First-principles data

Q: What does PBEsol+DMFT give for HfCrAs₂ (space group P3̄m1) (biaxially strained by -2% in the (0001) plane)?
A: The largest lasting moment of a d shell in the paramagnet is 3.220 μB and the largest instantaneous moment of a d shell is 3.479 μB.

Q: What does PBEsol+DMFT give for Nb4Mo3Pt (space group Pmmm)?
A: The largest lasting moment of a d shell in the paramagnet is 0.101 μB, the largest instantaneous moment of a d shell is 1.727 μB and the mass enhancement of the quasiparticles is 1.093.

Q: What does r²SCAN give for Cs3KH4O4 (space group P1) (remark: doubtful)?
A: The hole mass (harmonic mean over directions) is 2.251 m_e.

Q: What does PET-OMAD-S (machine-learned potential) give for Ta₆C₅ (space group C2/m)?
A: The bulk modulus is 257 GPa.

Q: What does BLYP give for BaSrF2 (space group R-3m) (+1.5% biaxial strain in the (0001) plane)?
A: The lowest optical phonon at the zone centre (negative if imaginary) is 64.16 cm⁻¹.

Q: What does GGA-PBEsol give for MoV₄ (space group R3̄m) (at 8 gigapascals)?
A: The density of states within about 0.2 eV of the Fermi level is 1.292 states/eV per atom.

Task: estimate the GGA-PBEsol result for YLaAl2O6 (space group R-3).
Answer: bulk modulus 144 GPa

Q: What does BEEF-vdW give for W4Se5Te3 (space group P3m1)?
A: The hole mass (harmonic mean over directions) is 0.772 m_e.

Q: What does GGA-PBEsol give for ZnMo₃ (space group Pm3̄n)?
A: The formation energy is 0.02 eV per atom.

Task: estimate the GGA-PBEsol result for FeLa2TiO6 (space group P21/c).
Answer: net magnetic moment 0.40 μB per atom

Q: What does r2SCAN+rVV10 give for χ-Co₃W (-3% strain along the [0001] axis, no transverse cell relaxation)?
A: The net magnetic moment is 0.27 μB per atom.

Q: What does GGA-PBEsol give for zinc-blende beryllium sulfide (space group F4̄3m) (+2% strain along the [001] axis, no transverse cell relaxation) (remark: without LO-TO splitting)?
A: The highest zone-center phonon frequency is 563 cm⁻¹.